Relaxed structures from a DFT study of SiH2Cl adsorbed on Si-terminated NiSi2(111) precovered with 1.7 PF3 per nm²

They can include metastable forms and reference structures, such as a clean host or a free molecule. Learned potentials proposed many of the starting structures, and made any amorphous part.

A slab (ClF6H2Ni36P2Si73), relaxed in rev-vdW-DF2 with the first 54 atoms held:
120
Lattice="11.5344 0 0 -5.7672 9.9891 0 0 0 27.5" pbc="T T F"
Si 0 2.22 6
Si 3.845 2.22 6
Si 7.69 2.22 6
Si -1.922 5.55 6
Si 1.922 5.55 6
Si 5.767 5.55 6
Si -3.845 8.879 6
Si 0 8.879 6
Si 3.845 8.879 6
Ni 1.922 1.11 6.785
Ni 5.767 1.11 6.785
Ni 9.612 1.11 6.785
Ni 0 4.44 6.785
Ni 3.845 4.44 6.785
Ni 7.69 4.44 6.785
Ni -1.922 7.769 6.785
Ni 1.922 7.769 6.785
Ni 5.767 7.769 6.785
Si 0 0 7.57
Si 3.845 0 7.57
Si 7.69 0 7.57
Si -1.922 3.33 7.57
Si 1.922 3.33 7.57
Si 5.767 3.33 7.57
Si -3.845 6.659 7.57
Si 0 6.659 7.57
Si 3.845 6.659 7.57
Si 1.922 1.11 9.139
Si 5.767 1.11 9.139
Si 9.612 1.11 9.139
Si 0 4.44 9.139
Si 3.845 4.44 9.139
Si 7.69 4.44 9.139
Si -1.922 7.769 9.139
Si 1.922 7.769 9.139
Si 5.767 7.769 9.139
Ni 0 0 9.924
Ni 3.845 0 9.924
Ni 7.69 0 9.924
Ni -1.922 3.33 9.924
Ni 1.922 3.33 9.924
Ni 5.767 3.33 9.924
Ni -3.845 6.659 9.924
Ni 0 6.659 9.924
Ni 3.845 6.659 9.924
Si 0 2.22 10.709
Si 3.845 2.22 10.709
Si 7.69 2.22 10.709
Si -1.922 5.55 10.709
Si 1.922 5.55 10.709
Si 5.767 5.55 10.709
Si -3.845 8.879 10.709
Si 0 8.879 10.709
Si 3.845 8.879 10.709
Si -1.89 3.311 12.282
Si 1.954 3.309 12.275
Si 5.803 3.309 12.275
Si -3.809 6.639 12.275
Si 0.031 6.639 12.275
Si 3.877 6.641 12.268
Si -5.733 9.972 12.275
Si -1.89 9.97 12.284
Si 1.956 9.973 12.275
Ni 1.959 5.53 13.046
Ni 5.801 5.53 13.048
Ni 3.88 8.857 13.046
Ni 0.037 2.199 13.066
Ni 3.882 2.208 13.057
Ni 7.723 2.199 13.069
Ni -1.887 5.531 13.069
Ni -3.817 8.853 13.057
Ni 0.043 8.855 13.058
Si 9.65 1.085 13.841
Si 0.04 4.42 13.841
Si 7.724 4.42 13.843
Si 1.965 1.086 13.856
Si 5.8 1.086 13.861
Si 3.882 4.426 13.856
Si 1.968 7.743 13.856
Si 5.797 7.744 13.856
Si -1.885 7.753 13.861
Si 3.899 2.23 15.444
Si 1.952 5.503 15.429
Si 5.845 5.505 15.431
Si -3.827 8.827 15.444
Si 0.093 8.826 15.444
Si 3.9 8.878 15.429
Si 0.069 2.181 15.469
Si 7.733 2.182 15.471
Si -1.868 5.531 15.471
Ni 9.668 1.07 16.128
Ni 0.063 4.412 16.128
Ni 7.732 4.415 16.134
Ni 1.989 1.071 16.156
Ni 5.811 1.071 16.163
Ni 3.898 4.426 16.165
Ni 1.994 7.729 16.164
Ni 5.806 7.73 16.165
Ni -1.867 7.751 16.164
Si 3.9 6.628 16.826
Si -1.868 9.958 16.816
Si -1.866 3.298 16.874
Si 1.969 3.301 16.941
Si 5.822 3.302 16.942
Si -3.794 6.626 16.942
Si 0.057 6.623 16.94
Si -5.719 9.964 16.942
Si 1.983 9.959 16.94
P 3.819 0.016 19.17
Si 9.544 3.383 19.204
P 3.876 6.63 19.229
H 8.326 2.671 19.7
H -1.988 4.799 19.683
F 3.795 1.42 19.871
F 2.666 5.936 19.947
F -3.177 9.327 19.871
F 5.071 5.937 19.975
F 3.869 8.019 19.959
F -0.776 9.328 19.966
Cl -0.329 2.439 20.054

A slab (ClF6H2Ni36P2Si73), relaxed in rev-vdW-DF2 with the first 54 atoms held:
120
Lattice="11.5344 0 0 -5.7672 9.9891 0 0 0 27.5" pbc="T T F"
Si 0 2.22 6
Si 3.845 2.22 6
Si 7.69 2.22 6
Si -1.922 5.55 6
Si 1.922 5.55 6
Si 5.767 5.55 6
Si -3.845 8.879 6
Si 0 8.879 6
Si 3.845 8.879 6
Ni 1.922 1.11 6.785
Ni 5.767 1.11 6.785
Ni 9.612 1.11 6.785
Ni 0 4.44 6.785
Ni 3.845 4.44 6.785
Ni 7.69 4.44 6.785
Ni -1.922 7.769 6.785
Ni 1.922 7.769 6.785
Ni 5.767 7.769 6.785
Si 0 0 7.57
Si 3.845 0 7.57
Si 7.69 0 7.57
Si -1.922 3.33 7.57
Si 1.922 3.33 7.57
Si 5.767 3.33 7.57
Si -3.845 6.659 7.57
Si 0 6.659 7.57
Si 3.845 6.659 7.57
Si 1.922 1.11 9.139
Si 5.767 1.11 9.139
Si 9.612 1.11 9.139
Si 0 4.44 9.139
Si 3.845 4.44 9.139
Si 7.69 4.44 9.139
Si -1.922 7.769 9.139
Si 1.922 7.769 9.139
Si 5.767 7.769 9.139
Ni 0 0 9.924
Ni 3.845 0 9.924
Ni 7.69 0 9.924
Ni -1.922 3.33 9.924
Ni 1.922 3.33 9.924
Ni 5.767 3.33 9.924
Ni -3.845 6.659 9.924
Ni 0 6.659 9.924
Ni 3.845 6.659 9.924
Si 0 2.22 10.709
Si 3.845 2.22 10.709
Si 7.69 2.22 10.709
Si -1.922 5.55 10.709
Si 1.922 5.55 10.709
Si 5.767 5.55 10.709
Si -3.845 8.879 10.709
Si 0 8.879 10.709
Si 3.845 8.879 10.709
Si -1.891 3.311 12.264
Si 1.958 3.311 12.274
Si 5.798 3.309 12.273
Si -3.811 6.641 12.274
Si 0.032 6.641 12.276
Si 3.878 6.64 12.278
Si -5.733 9.967 12.275
Si -1.888 9.969 12.278
Si 1.954 9.969 12.276
Ni 0.031 2.201 13.047
Ni 3.88 2.197 13.069
Ni 7.729 2.204 13.052
Ni -1.889 5.521 13.056
Ni 1.956 5.526 13.06
Ni 5.807 5.525 13.056
Ni -3.808 8.86 13.066
Ni 0.036 8.859 13.069
Ni 3.881 8.862 13.063
Si 1.952 1.092 13.834
Si 5.812 1.092 13.839
Si 9.649 1.093 13.845
Si -1.885 7.739 13.839
Si 5.803 7.742 13.85
Si 0.037 4.415 13.853
Si 3.885 4.423 13.857
Si 7.727 4.416 13.863
Si 1.964 7.743 13.853
Si 0.054 2.188 15.428
Si 7.744 2.191 15.436
Si -1.87 5.511 15.44
Si 5.827 5.513 15.446
Si 3.902 2.195 15.468
Si 1.973 5.514 15.451
Si -3.792 8.84 15.464
Si 0.063 8.842 15.468
Si 3.902 8.854 15.453
Ni 1.965 1.083 16.116
Ni 5.835 1.085 16.122
Ni 9.666 1.09 16.137
Ni -1.866 7.715 16.124
Ni 5.821 7.729 16.146
Ni 0.051 4.402 16.152
Ni 3.901 4.416 16.161
Ni 7.744 4.405 16.17
Ni 1.986 7.73 16.153
Si -1.867 3.297 16.88
Si 1.976 3.282 16.897
Si 5.82 3.285 16.909
Si -3.783 6.631 16.906
Si 0.045 6.626 16.904
Si 3.904 6.627 16.89
Si -5.713 9.966 16.907
Si -1.867 9.953 16.863
Si 1.975 9.968 16.912
Si -1.888 9.877 19.204
P 3.989 9.016 19.342
H -3.128 9.195 19.682
H -0.659 9.19 19.702
P 1.514 5.271 19.782
Cl 3.877 1.836 19.937
F 9.728 0.435 20.086
F 0.655 3.965 20.098
F 5.224 8.387 20.135
F 2.836 8.313 20.201
F 0.587 6.307 20.558
F 2.62 5.077 20.909

A slab (ClF6H2Ni36P2Si73), relaxed in rev-vdW-DF2 with the first 54 atoms held:
120
Lattice="11.5344 0 0 -5.7672 9.9891 0 0 0 27.5" pbc="T T F"
Si 0 2.22 6
Si 3.845 2.22 6
Si 7.69 2.22 6
Si -1.922 5.55 6
Si 1.922 5.55 6
Si 5.767 5.55 6
Si -3.845 8.879 6
Si 0 8.879 6
Si 3.845 8.879 6
Ni 1.922 1.11 6.785
Ni 5.767 1.11 6.785
Ni 9.612 1.11 6.785
Ni 0 4.44 6.785
Ni 3.845 4.44 6.785
Ni 7.69 4.44 6.785
Ni -1.922 7.769 6.785
Ni 1.922 7.769 6.785
Ni 5.767 7.769 6.785
Si 0 0 7.57
Si 3.845 0 7.57
Si 7.69 0 7.57
Si -1.922 3.33 7.57
Si 1.922 3.33 7.57
Si 5.767 3.33 7.57
Si -3.845 6.659 7.57
Si 0 6.659 7.57
Si 3.845 6.659 7.57
Si 1.922 1.11 9.139
Si 5.767 1.11 9.139
Si 9.612 1.11 9.139
Si 0 4.44 9.139
Si 3.845 4.44 9.139
Si 7.69 4.44 9.139
Si -1.922 7.769 9.139
Si 1.922 7.769 9.139
Si 5.767 7.769 9.139
Ni 0 0 9.924
Ni 3.845 0 9.924
Ni 7.69 0 9.924
Ni -1.922 3.33 9.924
Ni 1.922 3.33 9.924
Ni 5.767 3.33 9.924
Ni -3.845 6.659 9.924
Ni 0 6.659 9.924
Ni 3.845 6.659 9.924
Si 0 2.22 10.709
Si 3.845 2.22 10.709
Si 7.69 2.22 10.709
Si -1.922 5.55 10.709
Si 1.922 5.55 10.709
Si 5.767 5.55 10.709
Si -3.845 8.879 10.709
Si 0 8.879 10.709
Si 3.845 8.879 10.709
Si -1.889 3.31 12.278
Si 1.954 3.309 12.275
Si 5.801 3.309 12.273
Si -3.812 6.64 12.275
Si 0.032 6.639 12.276
Si 3.876 6.64 12.264
Si -5.734 9.97 12.275
Si -1.89 9.971 12.278
Si 1.955 9.973 12.273
Ni 0.034 2.195 13.067
Ni 3.883 2.204 13.061
Ni 7.726 2.2 13.071
Ni -1.89 5.527 13.066
Ni 1.964 5.532 13.055
Ni 5.795 5.532 13.052
Ni -3.814 8.856 13.063
Ni 0.04 8.859 13.056
Ni 3.878 8.853 13.053
Si 9.649 1.08 13.84
Si 0.043 4.419 13.833
Si 7.716 4.423 13.834
Si 5.8 7.747 13.85
Si -1.883 7.752 13.847
Si 1.966 1.087 13.853
Si 5.801 1.086 13.859
Si 3.882 4.419 13.861
Si 1.96 7.747 13.856
Si 3.903 2.194 15.45
Si 1.981 5.518 15.438
Si 5.813 5.521 15.435
Si 0.061 8.849 15.444
Si 3.899 8.851 15.435
Si 0.07 2.179 15.465
Si 7.741 2.186 15.466
Si -1.871 5.521 15.461
Si -3.795 8.843 15.454
Ni 9.671 1.067 16.127
Ni 0.069 4.412 16.114
Ni 7.722 4.419 16.119
Ni -1.862 7.742 16.144
Ni 5.81 7.737 16.146
Ni 1.993 1.074 16.153
Ni 5.822 1.075 16.167
Ni 3.896 4.41 16.17
Ni 1.98 7.738 16.158
Si -1.869 3.305 16.858
Si 1.961 3.304 16.911
Si 5.825 3.307 16.902
Si -3.799 6.625 16.909
Si 0.052 6.615 16.885
Si 3.896 6.631 16.88
Si -5.72 9.962 16.919
Si -1.862 9.954 16.887
Si 1.99 9.959 16.902
Si 9.462 3.425 19.185
P -3.84 8.743 19.388
H 8.313 2.586 19.641
H -2.247 4.845 19.614
F 1.97 6.397 20.023
F 0.596 8.369 19.975
Cl -0.331 2.692 20.057
F -2.674 7.948 20.148
F 2.025 0.095 20.245
P 0.431 6.793 20.168
F 6.469 8.087 20.167
F 0.366 6.788 21.758
